Simulation summary

Crystal, Symmetry, Case, Functional, Result, lab value
TiO2, C2/m, temperature: 300, "Boltzmann equation in PET-MAD, on a structure that the potential relaxed and DFT didn't", "coherence (tunnelling) conductivity normalised to total κL at room temperature (BTE, MLIP force constants) 10.36 %; four-phonon scattering fraction for heat-carrying phonons at room temperature (BTE, MLIP) 7.4 %; κ-weighted median phonon MFP (MLIP, BTE, 300 K) 28.9 nm; lattice contribution to the a-axis thermal conductivity at room temperature (MLFF + BTE) 6.55 W m⁻¹ K⁻¹; lattice contribution to the thermal conductivity along b at room temperature (Boltzmann transport, ML interatomic potential) 9.84 W m⁻¹ K⁻¹; lattice thermal conductivity κL in the c direction at room temperature from the phonon BTE with a machine learning interatomic potential 6.36 W m⁻¹ K⁻¹", "TiO2 (rutile, P42/mnm): thermal conductivity = 12.9 W/(m K) (along c, 298 K); TiO2 (tetragonal): thermal conductivity = 8.4 W/(m K) (single crystal, in the basal plane, 298 K)"
Al9Sb7Te3, Cm, -, HSE, computed energy band gap 0.5 eV, -
GaVO4, P-1, -, r²SCAN, calculated density 5.24 g/cm³; energy above the convex hull of competing phases 37 meV/atom; cohesive energy 5.44 eV per atom, -
corundum (Al2O3), -, -, HSE, computed Eg (direct) 8.16 eV; calculated density 4.00 g/cm³; energy above the convex hull of competing phases -342 meV/atom, "band gap = 9.0 eV (sapphire, 300 K), density = 3970 kg/m³, or 3.97 g/cm³ (hexagonal)"